DFT results

r2SCAN meta-GGA gives Ni8PtPdCo2 (C2/m, #12) an enthalpy of mixing ΔH_mix from the Cmmm end members CoPdNi4 and CoPtNi4 of -2.289 meV/atom, an isotropic Poisson ratio (VRH) of 0.319, a speed of sound (longitudinal, polycrystalline) of 5.472 km s⁻¹, a S-wave velocity of the polycrystalline material of 2.819 km s⁻¹ and a Debye temperature from elastic wave velocities of 416.9 K.